Compound, System, Functional, Remark, Result
"F-transfer step from adsorbed CF2C(O)CC(CF3)O to the Cu(111) surface, CF2C(O)CC(CF3)O* → CF3C(O)CC(CF)O* + F*", -, rev-vdW-DF2, -, C-F distance in the transition state (breaking bond) 2.04 Å; magnitude of the transition state's imaginary frequency (rigid slab) 212 cm-1; net Bader charge on the adsorbate in the transition state -1.61 e; zero-point correction to the forward barrier -0.07 eV
TiAl3-type Ga3Hf, "(111)-oriented single crystal, current direction [1-10], completely diffuse boundary scattering at the surfaces", r²SCAN + a Boltzmann size-effect model, not checked against measurements; its bulk resistivity comes from a calculation that missed its lab check, thin-film resistivity at 295 K (5 nm thick) 18.5 μΩ cm; thin-film resistivity at 295 K (10 nm thick) 14.9 μΩ cm; thin-film resistivity at 295 K (20 nm thick) 13.0 μΩ cm